Calculated properties

B2 RuAl / DFT (PBEsol) / density of electronic states g(E) within roughly 0.4 eV on either side of the Fermi level: 0.745 states/eV per atom
TiPtCuAl (F-43m, No. 216), neutral H interstitial, vs. pure elements, 32 atoms/cell / DFT (r2SCAN) / formation energy E_f: 0.64 eV
SnGeSi8 (Cm, No. 8) / PET-MAD-S 1.6 (machine-learned potential) / incompressibility: 79 GPa
Ca5Zn2Al (Fmmm, No. 69), neutral Zn on the Al site, vs. pure elements, 32 atoms/cell / DFT (r2SCAN) / formation energy E_f: 0.22 eV
In2Ga2SnO8 (C2/m, No. 12), neutral O vacancy (next to 3 Ga and 1 In), vs. pure elements, 39 atoms/cell / DFT (LDA) (remark: doubtful: it includes the strain energy of another functional's geometry) / formation energy E_f: 4.40 eV
Cd3Zn2Se3Te2 (P1, No. 1), In-for-Zn substitution (next to 3 Se and 1 Te), 1/6 substitution / SCAN+rVV10 (remark: doubtful: the moment doesn't fit the electron count, so bands are partly filled on this k-mesh) / total spin magnetic moment of the cell: 0.834 μB / maximum site-projected spin moment: 0.171 μB
CuAl4(10-11) (R-3m, No. 166), 9.7 Å thin film / hybrid DFT (HSE06) / theoretical E_g: 0.00 eV
Al2B4As3PSb2 (Cm, No. 8) / DFT (LDA) (remark: doubtful: it includes the strain energy of another functional's geometry) / ΔE_mix vs. P3m1 AlB2P2Sb and P3m1 AlB2As2Sb: -21.36 meV/atom
VCo2 (C2/m, No. 12) / MACE-MPA-0 (machine-learned potential) / volume per atom: 11.2 Å^3/atom
CaMg14Zr (P4/mmm, No. 123), neutral Ca on the Mg site (site 4 of 5), cell size N_atoms = 32 / r2SCAN-L / density of electronic states g(E) within roughly 0.4 eV on either side of the Fermi level: 0.594 states/eV per atom
Sn2Ge3 (Cm, No. 8), neutral Ge on the Sn site (site 1 of 4), 30-atom supercell, Sn-rich conditions / DFT (LDA) (remark: doubtful: it includes the strain energy of another functional's geometry) / formation energy E_f: 0.13 eV
Nb2Mn3Si (P63/mmc) / DFT (PBEsol) / incompressibility: 240 GPa
VWO5 (P4/n, No. 85) / PBEsol+DMFT / largest persistent d-electron local moment in the paramagnet: 0.949 μB / maximum short-time (τ = 0) d-shell moment: 1.603 μB
SrPbZn2O2S2 (P3m1, No. 156) / rev-vdW-DF2 / E_f: -1.53 eV per atom
Pb2SnS3 (Pmmn), (010) surface, 18.6 Å film / hybrid DFT (HSE06) / CBM depth below vacuum: 2.85 eV
ScTaCo2Bi2(100) (Pmn21, No. 31), 4.3 Å thin film / HLE16 / CBM depth below vacuum: 4.22 eV
RuRhAl2 (Fm-3m, No. 225), neutral Ru vacancy, vs. pure elements, 32 atoms/cell / hybrid DFT (HSE06) (remark: doubtful: it includes the strain energy of another functional's geometry) / formation energy E_f: 2.05 eV
rock-salt SnTe (Fm-3m, No. 225), Fe-for-Sn substitution, 1/16 substitution / SevenNet-l3i5 (machine-learned potential) / substitution energy E_sub: 1.58 eV
TiPt2Al, (110) surface slab, ~8 Å thick, outermost Al replaced by Sn / hybrid DFT (HSE06) / theoretical E_g: 0.00 eV
K2NiF6 (Fm-3m, No. 225), neutral F vacancy, vs. pure elements, 36 atoms/cell / DFT (r2SCAN) / formation energy E_f: 2.28 eV
KFeCl4(001) (P21/c, No. 14), 4.9 Å thin film / MACE-MPA-0 (machine-learned potential) / surface energy per unit area: 0.05 J m⁻²
MgTe (R-3m, No. 166), freestanding sheet, thickness 1 layer / G0W0+BSE / lowest direct exciton binding energy: 0.838 eV
AuSn4Sb3 (Pmn21, No. 31), Li-for-Sn substitution (site 1 of 3), 1/16 substitution / HSEsol / density of electronic states g(E) within roughly 0.4 eV on either side of the Fermi level: 0.154 states/eV per atom
Au3Ag8, (100) surface slab, approx. thickness: 9 Å, orientation: {510} (parent cubic basis), substitution: Pd for outermost Ag / hybrid DFT (HSE06) / density of electronic states g(E) within roughly 0.2 eV on either side of the Fermi level: 0.255 states/eV per atom
LiO8 (P-1, No. 2), Na-for-Li substitution, 1/4 substitution / DFT (LDA) / density of electronic states g(E) within roughly 0.4 eV on either side of the Fermi level: 0.263 states/eV per atom
hexagonal Ni3Sn(10-10), 9.1 Å thin film / WC / density of electronic states g(E) within roughly 0.2 eV on either side of the Fermi level: 1.066 states/eV per atom
WMo2S4Te2 (Cm, No. 8), freestanding sheet, thickness 1 layer / HSE06+D3 / CBM depth below vacuum: 3.57 eV
Y3Ir2Ga9 (C2/m, No. 12), neutral Ir vacancy, cell size N_atoms = 28 / DFT (r2SCAN) / mean outward NN displacement Δr around the defect: -0.036 Å / maximum change in position of a host atom: 0.165 Å
Ni7Cu3 (C2/m), (100) surface, 12.3 Å film / DFT (r2SCAN) / surface energy per unit area: 2.26 J m⁻²
Ga5N3Se3 (Pmm2, No. 25) / DFT (r2SCAN) / volume per atom: 16.3 Å^3/atom
cubic BP(110), 9.6 Å thin film / r2SCAN+rVV10 (remark: doubtful: it includes the strain energy of another functional's geometry) / surface energy per unit area: 2.31 J m⁻²
Ga-III(100), 11.2 Å thin film / DFT (PBEsol) / work function φ: 4.21 eV [experiment: Ga (Cmce): work function = 4.32 eV (polycrystal, photoelectric effect)]